| crystal | symmetry | functional | remark | energy of mixing from Ti2N2O and Zr2N2O in the C2/m structure [meV/atom] |
|---|---|---|---|---|
| ZrTiN₂O | #12 | r2SCANh | doubtful: the cell and its end members may not have kept one structure | -40.95 |
| ordered Zr₁.₅Ti₀.₅N₂O | #8 | LDA | doubtful: it includes the strain energy of another functional's geometry | -10.93 |